Simulation summary

When H interstitial in low-density amorphous InGaZnO4 (5.24 g/cm³) (mean over sites) is calculated with r2SCAN (remark: a learned potential made the glass; not checked against measurements; leaves out levels buried in the valence band, so may be too shallow; some of its traps are shallow in r2SCAN, and may ionise in a larger cell), the filled Kohn-Sham defect level relative to the conduction band minimum (charge -1, as a hydroxyl beside two trapped electrons) is -0.55 eV.